First-principles data

formula & space group & case & theory & remark & result \\
\hline
reaction Ru(dmbd)(CO)3* → Ru(CH3C(CH)C(CH2)CH3)(CO)3* + H* on Ru(10-11) & - & dmbd: 2,3-dimethylbutadiene & optB88-vdW//rev-vdW-DF2 & the same calculation in rev-vdW-DF2 missed its lab check; it probably has a faster way to split & activation barrier from the adsorbed reactant 0.36 eV; energy of the transition state relative to the gas-phase reactant -3.80 eV \\
gas-phase dissociative electron attachment e⁻ + Et2S → CH3CH2SCH2CH2⁻ (as loosely held pieces) + H & - & parent molecule: diethyl sulfide & r2SCAN-D4//ωB97X-D3(BJ) & not checked against measurements & thermochemical threshold energy at 0 K 2.53 eV \\
surface reaction Mo(acac)2(ads) + O(ads) → Mo(CH3C(O)CHC(CH2)O)(acac)(ads) + OH(ads) on Mo(321) & - & acac: acetylacetonate & harmonic transition-state theory on r2SCAN+rVV10//rev-vdW-DF2 & the same calculation in rev-vdW-DF2 missed its lab check on barriers & log10 of the forward rate constant in s⁻¹ (200 °C, per site at unit coverages) 2.8; log10 of the forward rate constant in s⁻¹ (300 °C, per site at unit coverages) 4.6; log10 of the forward rate constant in s⁻¹ (400 °C, per site at unit coverages) 5.8; log10 of the backward rate constant in s⁻¹ (300 °C, per site at unit coverages) 3.4 \\
methylated amorphous SiO2 (a model of SiOCH), with 2.8 Si-CH3 and 1.4 OH per nm² & - & reaction C-H* + RuO4 → C-(RuO4·H)* at a full inhibitor layer of octylphosphonic acid (bound by OctPO3H2 + OH* → PC8H18O3* + H2O; 0.7 per nm²), 1.45 nm² cell, gas at 10 Pa & transition-state theory on HSE06-D3(BJ)//r2SCAN+rVV10 & not checked against measurements; an unconfirmed saddle; one patch of a glass that a learned potential made; the slab may have a lower form; with estimated vibrations & log10 of the rate constant of the reaction from the adsorbed state in s⁻¹ (250 °C) 1.5 \\
rhombohedral GaInO4Zn & R3m, rhombohedral & beryllium substituting for gallium (Be_Ga) & DD-RSH-CAM & - & distance from the Be atom to its nearest neighbour, O (charge +1) 1.62 Å; displacement of the Be atom from the lattice site (charge +1) 0.40 Å; distance from the Be atom to its nearest neighbour, O (charge 0) 1.60 Å; displacement of the Be atom from the lattice site (charge 0) 0.42 Å; distance from the Be atom to its nearest neighbour, O (charge -1) 1.61 Å; displacement of the Be atom from the lattice site (charge -1) 0.39 Å \\
amorphous In-Ga-Zn oxide (In:Ga:Zn = 1:1:2) & - & O atom (bonded to 1 In, 1 Ga and 1 Zn; to 2 In, 1 Ga and 1 Zn without the defect; 2.19 Å from the defect) at an O vacancy (charge +2; the missing O was bonded to 1 In, 1 Ga and 2 Zn; nearest metals Zn at 1.7 Å, In at 2.3 Å, Ga at 2.5 Å, Zn at 3.1 Å and Zn at 3.3 Å) & HSE06 on r2SCAN geometries & such values missed their lab check; a learned potential made the glass; includes a lasting rearrangement of the glass & quadrupole coupling C_Q of ¹⁷O 4.64 MHz \\
hexagonal B2Ti & P6/mmm, hexagonal & interstitial silicon diffusion & optB86b-vdW on r2SCAN geometries & not checked against measurements & migration barrier (within the (001) plane) 3.03 eV; upper bound on the migration barrier (in all three dimensions) 3.31 eV; energy of the true interstitial above the lowest form, where it takes a host atom's site 2.42 eV; migration barrier as a true interstitial, never resting on a host atom's site 0.61 eV \\
wurtzite AlN & P63mc & vacancy of Al next to interstitial H, in its lowest form at each charge & DD-r2SCAN & the spin is unsure; not checked against measurements & relaxation volume (charge 0) 3.9 Å³; slope of the formation energy with tensile biaxial strain in the (001) plane (charge 0) -78 meV/%; slope of the formation energy with tensile strain under uniaxial stress along [100] (charge 0, minimum over orientations) -32 meV/%; slope of the formation energy with tensile strain under uniaxial stress along [100] (charge 0, maximum over orientations) -19 meV/% \\
O vacancy in the near-interface region of SiO2 on strained Si0.75Ge0.25(001) (matched to Si) & - & 0.9 Å into the Si0.75Ge0.25 from interface 1, total charge 0, reaction: Si-Si + H2 → Si-H + H-Si & HISS + transition-state theory with a kT/h prefactor & one path at one site in one model; the reactants have a lower arrangement; not checked against measurements & log10 of the zero-point-corrected forward rate per second (at 125 °C) -6.8; log10 of the zero-point-corrected forward rate per second (at 400 °C) 1.5 \\
wurtzite GaN & P63mc & Si on Ga's site, charge +1, atom: Ga with 4 N at 1.94 to 2.01 Å, 3.2 Å from the defect & r²SCAN & - & Bader charge of Ga (ground state) 1.62 e; change in the Bader charge of Ga (from the perfect crystal) 0.01 e \\
decomposition of adsorbed Ti(NH3)F2 to adsorbed TiF2 and adsorbed NH3 on N/Ti-terminated TiN(100) & - & - & r2SCAN+rVV10//rev-vdW-DF2 & this method puts whole depositions too far uphill & reaction energy (each species adsorbed separately) 0.20 eV \\
dissociative attachment of a free electron to TaO(NH2) (gas phase, products Ta(NH2)⁻ and O) & - & - & B2GP-PLYP-D3(BJ)//ωB97X-D3(BJ) & not checked against measurements & thermochemical threshold energy at 0 K 8.01 eV \\